CaCl2-type O$_{2}$Pt, treated as non-magnetic | DFT-r2SCAN | cell volume per atom: 11 Å³ per atom